First-principles data

Within harmonic transition-state theory on optB88-vdW//rev-vdW-DF2, N2H4(ads) → NH2NH(ads) + H(ads) on Mo(110) at a NH precoverage of 7.1 nm⁻² (cell cross-section 1.12 nm^2) (remark: the same calculation in rev-vdW-DF2 missed its lab check on clean surfaces' barriers; the layer rearranges into a lower form than its reference; the layer has a lower arrangement that the search missed; the layer rearranges into a higher form than its reference, and a lower one may exist; the search may have missed a lower arrangement of the layer) is found to have a lg(k_rev/s⁻¹) at 300 °C, site-normalised, unit coverages of -2.5. Within harmonic transition-state theory on RPBE//rev-vdW-DF2, the reaction WO2Cl2* + Si* → WO2Cl* + SiCl* on W(110) is found to have a lg(k_rev/s⁻¹) at 300 °C, site-normalised, unit coverages of 6.0. H loss from CH2OH* to give HCHO* and H* on Si-terminated C49-TiSi2(021) (a axis shortest, b axis longest) was studied in harmonic transition-state theory on RPBE//rev-vdW-DF2 (remark: the surface itself rearranges), where its lg(k_rev/s⁻¹) at 300 °C, site-normalised, unit coverages equals 4.6. the Ti(CH3)Cl3* + AlH3* ⟶ Ti(CH3)Cl2* + AlH3Cl* step at the Al-terminated γ-TiAl (110) slab was studied in harmonic transition-state theory on RPBE//rev-vdW-DF2 (remark: a bond is so stretched that an adsorbate may be little more than its pieces; may include the slab's own magnetism), where its lg(k_rev/s⁻¹) at 300 °C, site-normalised, unit coverages equals 0.9. the adsorbate reaction HF* + O* ⟶ OH* + F* on the (111) surface of rhodium was studied in harmonic transition-state theory on RPBE//rev-vdW-DF2, where its lg(k_rev/s⁻¹) at 300 °C, site-normalised, unit coverages equals 13.1. SiHOC(CH3)(CHC(CH3)(O))* → SiOC(CH3)(CHC(CH3)(O))* + H* on Ru(10-15) was studied in harmonic transition-state theory on rev-vdW-DF2 (remark: this method missed its lab check on barriers), where its lg(k_rev/s⁻¹) at 300 °C, site-normalised, unit coverages equals 5.7. the reaction Co(tmeda)Cl2* + SiI3* → Co(tmeda)Cl* + SiClI3* on Co/Si-terminated CoSi(100) (tmeda: tetramethylethylenediamine) was studied in harmonic transition-state theory on RPBE//rev-vdW-DF2 (remark: an adsorbate has partly split; close to its periodic image, so may depend on the cell's size; the barrier may be too low, as DFT didn't follow the whole path; the barrier may be far too high, as the path may not begin at the reactant's lowest pose), where its lg(k_rev/s⁻¹) at 300 °C, site-normalised, unit coverages equals 4.3. Within harmonic transition-state theory on r2SCAN+rVV10//rev-vdW-DF2, the reaction cyclo[C(CCH)CCHCHCH]* → cyclo[C(C)CCHCHCH]* + CH* on Ni/Si-terminated NiSi(111) (remark: the same calculation in rev-vdW-DF2 missed its lab check on barriers; the surface itself rearranges; a much lower path may exist) is found to have a lg(k_rev/s⁻¹) at 300 °C, site-normalised, unit coverages of -4.0. Within harmonic transition-state theory on r2SCAN+rVV10//rev-vdW-DF2, surface decomposition of Si3H8* to SiH3SiH2SiH2* + H* on the Si termination of Mo5Si3(110) (remark: the same calculation in rev-vdW-DF2 missed its lab check on barriers; a bond is so stretched that an adsorbate may be little more than its pieces; it probably has a faster way to split; no saddle, as the path falls straight to the products; a reactant or product has no intact minimum; further bonds break past the saddle) is found to have a lg(k_rev/s⁻¹) at 300 °C, site-normalised, unit coverages of 7.8. Within harmonic transition-state theory on rev-vdW-DF2, the elementary step MoO2Br2* → MoO2Br* + Br* on the Si termination of tetragonal MoSi2(112) at 12.1 nm⁻² O precoverage (cell cross-section 1.24 nm^2) (remark: this method missed its lab check on clean surfaces' barriers; the surface itself rearranges; the layer has a lower arrangement that the search missed; the layer rearranges into a higher form than its reference, and a lower one may exist; may include a further rebuilding of the surface) is found to have a lg(k_rev/s⁻¹) at 300 °C, site-normalised, unit coverages of -4.6. Within harmonic transition-state theory on RPBE//rev-vdW-DF2, the reaction AlHF2* → AlF2* + H* on Al/Ir-terminated IrAl(110) is found to have a lg(k_rev/s⁻¹) at 300 °C, site-normalised, unit coverages of 11.6 and a log10 γ at 300 °C, γ = reaction probability per gas-surface collision of 0.0. Within harmonic transition-state theory on optB88-vdW//rev-vdW-DF2, the elementary step *SiCl3OC(CH3)(CHC(CH3)(O)) → *acac + *SiCl3 over IrSi(011) (Si-terminated, cell with b < a < c) (acac: acetylacetonate) (remark: the same calculation in rev-vdW-DF2 missed its lab check on barriers) is found to have a lg(k_rev/s⁻¹) at 300 °C, site-normalised, unit coverages of -5.5 and a log10 γ at 300 °C, γ = reaction probability per gas-surface collision of -1.0. the reaction CH3CCH* → CH2CCH* + H* on Al-terminated RuAl(100) was studied in harmonic transition-state theory on optB88-vdW//rev-vdW-DF2 (remark: the same calculation in rev-vdW-DF2 missed its lab check on barriers), where its lg(k_rev/s⁻¹) at 300 °C, site-normalised, unit coverages equals 1.5 and its log10 γ at 300 °C, γ = reaction probability per gas-surface collision equals -1.3. Within harmonic transition-state theory on RPBE//rev-vdW-DF2, the bond-breaking step that turns adsorbed AlH(CH3)F into adsorbed AlH(CH3) plus fluorine adatom on Al/Rh-terminated RhAl(110) (remark: a bond is so stretched that an adsorbate may be little more than its pieces; the saddle has no imaginary mode on a rigid slab) is found to have a lg(k_rev/s⁻¹) at 300 °C, site-normalised, unit coverages of 8.8. Within harmonic transition-state theory on rev-vdW-DF2, Mo(NH2)I4* decomposition to Mo(NH2)I3* + I* over Mo/N-terminated β-Mo2N(001) (remark: this method missed its lab check on barriers; the program warned about an electronic state; close to its periodic image, so may depend on the cell's size; no saddle, as the path falls straight to the products) is found to have a lg(k_rev/s⁻¹) at 300 °C, site-normalised, unit coverages of 0.8. Within harmonic transition-state theory on RPBE//rev-vdW-DF2, the reaction Ta((CH3)3CN)(N(CH3)2)3* → Ta(CH3C(CH2)(CH3)N)(N(CH3)2)3* + H* on Si-terminated TaSi2(10-12) is found to have a lg(k_rev/s⁻¹) at 300 °C, site-normalised, unit coverages of -6.3 and a log10 γ at 300 °C, γ = reaction probability per gas-surface collision of -32.5. the dissociation step *Al(CH2CHCH2)I2 → *AlI2 + *CH2CHCH2 on the (110) facet of CoAl terminated by both Al and Co was studied in harmonic transition-state theory on r2SCAN+rVV10//rev-vdW-DF2 (remark: the same calculation in rev-vdW-DF2 missed its lab check on barriers; a bond is so stretched that an adsorbate may be little more than its pieces; only an estimate, as no saddle converged; the slab's lower magnetic state isn't used), where its lg(k_rev/s⁻¹) at 300 °C, site-normalised, unit coverages equals 2.0. Within harmonic transition-state theory on r2SCAN+rVV10//rev-vdW-DF2, the reaction CNH* → CN* + H* on Al/Sc-terminated Al3Sc(111) (remark: the same calculation in rev-vdW-DF2 missed its lab check on barriers; the surface itself rearranges) is found to have a lg(k_rev/s⁻¹) at 300 °C, site-normalised, unit coverages of -0.1. the surface step RuO2(ads) → RuO(ads) + O(ads) on CsCl-structured RuSi(110) with mixed Ru/Si termination was studied in harmonic transition-state theory on rev-vdW-DF2 (remark: this method missed its lab check on barriers; the barrier may be too low, as DFT didn't follow the whole path; the barrier may be far too high, as the path may not begin at the reactant's lowest pose), where its lg(k_rev/s⁻¹) at 300 °C, site-normalised, unit coverages equals 5.4 and its log10 γ at 300 °C, γ = reaction probability per gas-surface collision equals 0.0. the reaction CuCl* → Cu* + Cl* on Al-terminated θ-CuAl2(001) precovered with 2.7 Al per nm² (cell cross-section 1.46 nm^2) was studied in harmonic transition-state theory on r2SCAN+rVV10//rev-vdW-DF2 (remark: the same calculation in rev-vdW-DF2 missed its lab check on clean surfaces' barriers; the saddle has no imaginary mode on a rigid slab), where its lg(k_rev/s⁻¹) at 300 °C, site-normalised, unit coverages equals 7.9 and its log10 γ at 300 °C, γ = reaction probability per gas-surface collision equals 0.0. surface decomposition of Al(CH3)2BrCl* to Al(CH3)2Cl* + Br* on the Al termination of Al3Ti(110) was studied in harmonic transition-state theory on rev-vdW-DF2 (remark: this method missed its lab check on barriers; an adsorbate has partly split), where its lg(k_rev/s⁻¹) at 300 °C, site-normalised, unit coverages equals 8.5. Within harmonic transition-state theory on RPBE//rev-vdW-DF2, SiHBr2(ads) → SiHBr(ads) + Br(ads) on Si-terminated tetragonal WSi2(112) (remark: the surface itself rearranges; no saddle, as the path falls straight to the products) is found to have a lg(k_rev/s⁻¹) at 300 °C, site-normalised, unit coverages of 7.6. conversion of adsorbed cyclic CCCHCHCH into adsorbed CCHCHCHC on NiSi2(111) with Si termination was studied in harmonic transition-state theory on optB88-vdW//rev-vdW-DF2 (remark: the same calculation in rev-vdW-DF2 missed its lab check on barriers; the surface itself rearranges), where its lg(k_rev/s⁻¹) at 300 °C equals 0.8. Within harmonic transition-state theory on r2SCAN+rVV10//rev-vdW-DF2, the fragmentation of surface-bound PH into adsorbed H and P atoms on the Ni-terminated (100) facet of δ-Ni2Si (Miller indices for b < a < c) (remark: the same calculation in rev-vdW-DF2 missed its lab check on barriers; the surface itself rearranges) is found to have a lg(k_rev/s⁻¹) at 300 °C, site-normalised, unit coverages of 9.5.